{"compound": "CaSn2Bi", "space_group": "Cmcm", "method": "r²SCAN+rVV10", "ρ_calc [g/cm3]": 7.04, "decomposition energy (negative if stable) [meV/atom]": 47, "cohesive energy [eV/atom]": 3.32, "N(E_F) [per eV per atom]": 0.40}
{"compound": "Cd14GeTe16", "space_group": "No. 1", "method": "HSE06 hybrid DFT", "theoretical smallest direct band-gap energy E_g,dir [eV]": 1.23}